r2SCAN run on Ir₂Mg₂SrB (P4/mmm) finished: EFG tensor eigenvalue Vzz for Ir = -25.0 ×10²¹ V/m², EFG asymmetry parameter η at the Ir site = 0.91, magnitude of the Ir quadrupole coupling constant = 493 MHz, highest nuclear quadrupole resonance frequency of iridium = 279 MHz
r²SCAN+rVV10 with dielectric-dependent hybrid r²SCAN band edges run on P-4m2 InGaP2(001) [zincblende (100)] on F-43m GaP(100), fit 2 (remark: not checked against measurements) finished: valence-band offset (InGaP₂ minus GaP) = 0.13 eV
r2SCAN run on VPt2Au (P4/mmm), 197Au Mössbauer spectrum finished: QS(Au) = 0.77 mm/s, EFG tensor eigenvalue Vzz for Au = 7.27 ×10²¹ V/m²
r²SCAN+rVV10 run on InAs(100) grown on MgGeAs₂(001) (remark: not checked against measurements) finished: valence-band offset (InAs minus MgGeAs₂) = 0.19 eV